Simulation summary

Compound & Symmetry & Method & Mean distance between the molybdenum site and the 5 closest atoms [Å] \\
\hline
HfMoW2O10 & Cm & r2SCAN & 1.937 \\